Simulation summary

## cesium titanium trichloride (CsTiCl$_{3}$) (#63)
r2SCAN+rVV10 results
D$_{calc}$: 3.52 g cm⁻³
decomposition energy ΔE$_{d}$ (compound minus competing phases): -49 meV atom⁻¹
cohesive energy E$_{c}$: 4.07 eV/atom

## Li2NpSi2 (I4/mmm)
DFT-PBE results
D$_{calc}$: 5.71 g cm⁻³
decomposition energy ΔE$_{d}$ (compound minus competing phases): 82 meV atom⁻¹
cohesive energy E$_{c}$: 3.69 eV/atom
DOS(E$_{F}$): 0.81 per eV per atom